Computed values

According to r²SCAN+rVV10, TeBr2Cl2 in P2/c (gap: G0W0, wavelength: 589, thickness: 500) has a calculated Kane energy of the transition across the least direct gap of 1.83 eV. At the r²SCAN+rVV10 level, KHgScS3 in P21/m (gap: HSE06, wavelength: 589, thickness: 500) shows a calculated Kane energy of the transition across the least direct gap of 0.00 eV. At the r²SCAN+D4 level, UO2Br2 in Cmmm shows a calculated Kane energy of the transition across the least direct gap of 0.00 eV. At the r²SCAN+rVV10 level, 6H-CdCsCl3 shows a calculated Kane energy of the transition across the least direct gap of 0.00 eV. According to r²SCAN, Mg2CdMoO6 in R3 has a calculated Kane energy of the transition across the least direct gap of 0.05 eV. According to r²SCAN+rVV10, HfBa3S5 in I4/mcm has a calculated Kane energy of the transition across the least direct gap of 3.67 eV. At the r²SCAN level, GeBrCl4 in P-3 (gap: HSE06, wavelength: 589, thickness: 500) shows a calculated Kane energy of the transition across the least direct gap of 0.00 eV. According to r²SCAN, ordered Mg0.5Cd0.5SnP2 in I-42m has a calculated Kane energy of the transition across the least direct gap of 3.78 eV and a calculated height of the onset of absorption above the band gap of 0.20 eV. According to r²SCAN+rVV10, Li2B2S5 in Cmcm has a calculated Kane energy of the transition across the least direct gap of 0.00 eV. At the r²SCAN+rVV10 level, RbAuBr2Cl in C2/m shows a calculated Kane energy of the transition across the least direct gap of 3.20 eV. At the r²SCAN+rVV10 level, RaTeI in P21/c shows a calculated Kane energy of the transition across the least direct gap of 5.40 eV. According to r²SCAN+rVV10, beta-In2Se3 in R-3m has a calculated Kane energy of the transition across the least direct gap of 0.06 eV and a calculated height of the onset of absorption above the band gap of 0.62 eV. At the r²SCAN+D4 level, ZrNCl in P4/nmm shows a calculated Kane energy of the transition across the least direct gap of 0.02 eV and a calculated height of the onset of absorption above the band gap of 0.34 eV. At the r²SCAN+rVV10 level, AsSI in Pna2_1 shows a calculated Kane energy of the transition across the least direct gap of 0.08 eV and a calculated height of the onset of absorption above the band gap of 0.05 eV. According to r²SCAN, RbBr3 in Pnnm has a calculated Kane energy of the transition across the least direct gap of 0.00 eV. According to r²SCAN, Be2Ba7O6Te3 in R-3m has a calculated Kane energy of the transition across the least direct gap of 0.61 eV. According to r²SCAN+rVV10, LaOBr2 in C2/m has a calculated Kane energy of the transition across the least direct gap of 0.00 eV. According to r²SCAN+rVV10, Cd2(BF4)As in P212121 has a calculated Kane energy of the transition across the least direct gap of 1.99 eV. At the r²SCAN+rVV10 level, Li2GeSeS2 in Cmc2_1 shows a calculated Kane energy of the transition across the least direct gap of 0.11 eV. According to r²SCAN, InYSe2 in R-3m has a calculated Kane energy of the transition across the least direct gap of 0.03 eV and a calculated height of the onset of absorption above the band gap of 0.95 eV. According to r²SCAN+rVV10, Sn3Hg3Rb4F18 in C2/m has a calculated Kane energy of the transition across the least direct gap of 3.34 eV. At the r²SCAN+rVV10 level, IrSi3As3 in Cm (gap: HSE06, wavelength: 589, thickness: 500) shows a calculated Kane energy of the transition across the least direct gap of 0.74 eV. According to r²SCAN+rVV10, Rb3TaO4 in Pnma (gap: HSE06, wavelength: 420, thickness: 500) has a calculated Kane energy of the transition across the least direct gap of 0.00 eV. According to r²SCAN, ordered Rb0.5K0.5Br3 in P2/m has a calculated Kane energy of the transition across the least direct gap of 0.01 eV. At the r²SCAN level, Ti2ZnCaO6 in P4_2/nmc shows a calculated Kane energy of the transition across the least direct gap of 0.00 eV. According to r²SCAN, PtSr2Br2 in R-3m has a calculated Kane energy of the transition across the least direct gap of 2.15 eV and a calculated height of the onset of absorption above the band gap of 0.00 eV. At the r²SCAN+rVV10 level, Li11Si6As5Te22 in P1 (gap: HSE06, wavelength: 589, thickness: 30) shows a calculated Kane energy of the transition across the least direct gap of 0.10 eV. At the r²SCAN level, Al12Ag2Sr7O24 in R3m shows a calculated Kane energy of the transition across the least direct gap of 2.95 eV. According to r²SCAN, beta-GaS has a calculated Kane energy of the transition across the least direct gap of 2.91 eV and a calculated height of the onset of absorption above the band gap of 0.52 eV. At the r²SCAN level, CaSrSi in P4/nmm shows a calculated Kane energy of the transition across the least direct gap of 0.63 eV and a calculated height of the onset of absorption above the band gap of 0.13 eV. According to r²SCAN, CdCaO2 in I4_1/amd has a calculated Kane energy of the transition across the least direct gap of 3.47 eV. According to r²SCAN+rVV10, AgLiGe2Te3 in R3m (gap: HSE06, wavelength: 589, thickness: 500) has a calculated Kane energy of the transition across the least direct gap of 2.55 eV.